Computed values

We ran rev-vdW-DF2//r2SCAN+rVV10 on the etch step (*Si)(*SiF)SiF2 + HF(g) → (*Si)SiF3 + *SiHF (HF breaking the Si-Si chain bond; once the site has reacted with 1 F2) on (110)-oriented silicon in which every top surface atom carries one F atom (1.25 nm² cell) (remark: not checked against measurements) and found that its adsorption energy before reaction (negative if bound) is -0.24 eV and its reaction energy (from the separated reactants to the product) is -0.87 eV.